First-principles data

The V(Ge) defect in zinc-blende SiGe (an ordered alloy, charge -3, spin 1/2, about C2v symmetry, nucleus: Si with 4 Ge at 2.40 to 2.43 Å, 4.32 Å from the atom with the most spin, mean of 4 alike) was studied in PBEsol on HSE06 geometries (remark: a lower, rearranged state exists; the state is in doubt), where its ∫(ρ↑ − ρ↓) dV over the atom's Voronoi cell equals 0.017 electrons.